Simulation summary

Rb4(O2)2Cl in P2/m by r2SCAN+rVV10 -> magnetic moment 0.00 μB per atom
NaNpO<sub>3</sub> in Cc by DFT-r2SCAN -> magnetic moment 0.40 μB per atom
Sc2TiNi4Ge4 in Immm by DFT-r2SCAN -> magnetic moment 0.04 μB per atom
Sc<sub>6</sub>CBi<sub>2</sub> in Fm-3m by DFT-r2SCAN -> magnetic moment 0.49 μB per atom